DFT results

* monoclinic potassium manganese vanadium sulfide (KMn₂VS₄) (P2): r2SCAN+rVV10 cell volume per atom 25.7 Å^3/atom